First-principles data

Compound  Case  Method  Remark  Result
Si vacancy with added H near the interface of HfO2/SiO2 on Si0.75Ge0.25(001) strained to Si  3.1 Å beneath interface 1 in Si₀.₇₅Ge₀.₂₅, upper (001) Si₀.₇₅Ge₀.₂₅–SiO₂ interface  TASK  one site in one model; one charge is only metastable; the same calculation in HSE06 missed its lab check  (+1/0) charge transition level above the VBM of Si₀.₇₅Ge₀.₂₅ -0.16 eV; (-1/-2) charge transition level above the VBM of Si₀.₇₅Ge₀.₂₅ 1.24 eV
SiO₂ on Si₀.₇₅Ge₀.₂₅(110) strained to the silicon lattice  Si dangling bond (backed by three Si, a centre of the Pb family) near the interface, z = 1.0 Å into Si₀.₇₅Ge₀.₂₅, with z = 0 at interface 1  HSE06  one site in one model; one charge is only metastable; this method failed its lab check on Si and SiC  (+1/0) charge transition level above the VBM of Si₀.₇₅Ge₀.₂₅ -0.16 eV; trap level (+1/0) below EC of Si₀.₇₅Ge₀.₂₅ 1.05 eV; thermodynamic charge-state transition energy (+1/0) measured from the valence band top of amorphous SiO₂ 3.66 eV; CTL (+1/0) depth below the a-SiO₂ CBM 3.82 eV
interstitial hydrogen near the interface of a pseudomorphic Si₀.₇₅Ge₀.₂₅ layer on Si(001)  Si₀.₇₅Ge₀.₂₅ side of interface 1 at 4.1 Å, 1 Ge + 1 Si bonded (q = +1) and 1 Si bonded (q = -1)  HSE06  one site in one model; a metastable level; this method missed its lab check  (+1/0) charge transition level above the VBM of Si₀.₇₅Ge₀.₂₅ 0.67 eV; trap level (+1/0) below EC of Si₀.₇₅Ge₀.₂₅ 0.24 eV; energy of the +1/0 charge transition level above the valence-band maximum of silicon 0.93 eV; separation of the Si conduction-band bottom from the +1/0 charge-state transition level, E_CBM − ε 0.19 eV; (0/-1) charge transition level above the VBM of Si₀.₇₅Ge₀.₂₅ 0.26 eV; trap level (0/-1) below EC of Si₀.₇₅Ge₀.₂₅ 0.66 eV